[ωB97X-D3(BJ)] the gas-phase ligand exchange Cu(dmap)2 + BH3 → CuH(dmap) + BH2OCH(CH2N(CH3)2)(CH3), dmap: 1-dimethylamino-2-propoxide: transition-state entropy at 298 K and 1 bar (relative to the separated reactants, doublet path, step 2 of 2) = -144.5 J/(mol K), zero-point contribution to the transition-state enthalpy (relative to the separated reactants, doublet path, step 2 of 2) = 9.3 kJ/mol
[ωB97X-D3(BJ)] gas-phase silyl group transfer between PtCl2(CO)2 and Si2H6 producing Pt(SiH3)Cl(CO)2 and SiH3Cl: transition-state entropy at 298 K and 1 bar (relative to the separated reactants, singlet path, step 1 of 2) = -169.7 J/(mol K), zero-point contribution to the transition-state enthalpy (relative to the separated reactants, singlet path, step 1 of 2) = 6.1 kJ/mol
[ωB97X-D3(BJ)] the gas-phase ligand exchange Cu(P(CH3)3)(acac) + AlH3 → CuH(P(CH3)3) + AlH2(acac), acac: acetylacetonate: transition-state entropy at 298 K and 1 bar (relative to the separated reactants, singlet path, step 2 of 2) = -175.2 J/(mol K), zero-point contribution to the transition-state enthalpy (relative to the separated reactants, singlet path, step 2 of 2) = 12.4 kJ/mol
[ωB97X-D3(BJ)] the gas-phase ligand exchange HfF4 + SiH2Cl2 → HfHF3 + SiHCl2F: transition-state entropy at 298 K and 1 bar (relative to the separated reactants, singlet path, step 2 of 2) = -162.0 J/(mol K), zero-point contribution to the transition-state enthalpy (relative to the separated reactants, singlet path, step 2 of 2) = 1.6 kJ/mol
[ωB97X-D3(BJ)] the gas-phase oxidative addition PtCl2(CO) + SiH2Cl2 → Pt(SiH2Cl)Cl3(CO): transition-state entropy at 298 K and 1 bar (relative to the separated reactants, singlet path) = -179.0 J/(mol K), zero-point contribution to the transition-state enthalpy (relative to the separated reactants, singlet path) = 3.0 kJ/mol
[ωB97X-D3(BJ)] gas-phase ligand exchange Pt(MeCp)(CH3)3 + AlH3 → PtH(CH3)3 + AlH2(MeCp): transition-state entropy at 298 K and 1 bar (relative to the separated reactants, singlet path, step 1 of 2) = -168.3 J/(mol K), zero-point contribution to the transition-state enthalpy (relative to the separated reactants, singlet path, step 1 of 2) = 9.3 kJ/mol
[ωB97X-D3(BJ)] gas-phase reaction HfCpCl3 + SiH3OSiOSiH3 → Hf(SiCl(OSiH3)2)CpCl2, second reactant: a molecular model of a twofold Si, which is a silylene; surface modeled: silica (remark: another of the model's groups binds in the highest saddle, which may lie too low): transition-state entropy at 298 K and 1 bar (relative to the separated reactants, singlet path, step 2 of 2) = -207.5 J/(mol K), zero-point contribution to the transition-state enthalpy (relative to the separated reactants, singlet path, step 2 of 2) = 5.5 kJ/mol
[ωB97X-D3(BJ)] gas-phase silylation WH2Cp2 + SiH4 → WH2(SiH3)Cp + CpH: transition-state entropy at 298 K and 1 bar (relative to the separated reactants, singlet path, step 2 of 2) = -136.9 J/(mol K), zero-point contribution to the transition-state enthalpy (relative to the separated reactants, singlet path, step 2 of 2) = 1.9 kJ/mol